| Crystal | Symmetry | Case | Method | Volume per atom [Å^3/atom] |
|---|---|---|---|---|
| Ge4STe3 | R3m | +0.5% biaxial strain in the (0001) plane | SevenNet-0 (machine-learned potential) | 28 |